Q: What does HSE06+D3(BJ) give for a neutral Ti-on-Pt antisite (site 4 of 4) in TiPt4Se8Te2 [P3m1] (45-atom cell)?
A: The total spin moment m_s of the cell is 0.119 Bohr magnetons and the largest local magnetic moment (spin contribution) is 0.046 Bohr magnetons.